Calculated properties

Y3RuIn in Fmmm, No. 69 by r2SCAN => principal component of the electric field gradient at the ruthenium site -9.33 ×10²¹ V/m², asymmetry parameter of the electric field gradient at Ru 0.70, magnitude of CQ(Ru) 104 MHz, frequency of the uppermost Ru NQR line 28.9 MHz, principal component of the electric field gradient at the indium site 2.06 ×10²¹ V/m², asymmetry parameter of the electric field gradient at In 0.36
H6Si2O in P2_12_12_1, No. 19 by r²SCAN+rVV10 => principal component of the electric field gradient at the oxygen site 8.99 ×10²¹ V/m², asymmetry parameter of the electric field gradient at O 0.34, magnitude of CQ(O) 5.56 MHz, frequency of the uppermost O NQR line 1.63 MHz
Ca5Cu in P4/mmm, No. 123 by r2SCAN => principal component of the electric field gradient at the copper site 0.23 ×10²¹ V/m², asymmetry parameter of the electric field gradient at Cu 0.00, magnitude of CQ(Cu) 1.25 MHz, frequency of the uppermost Cu NQR line 0.623 MHz
Ti2CrPd in P4/mmm, No. 123 by r2SCAN => principal component of the electric field gradient at the titanium site 0.78 ×10²¹ V/m², asymmetry parameter of the electric field gradient at Ti 0.00, magnitude of CQ(Ti) 4.64 MHz, frequency of the uppermost Ti NQR line 0.994 MHz, principal component of the electric field gradient at the chromium site 3.84 ×10²¹ V/m², asymmetry parameter of the electric field gradient at Cr 0.00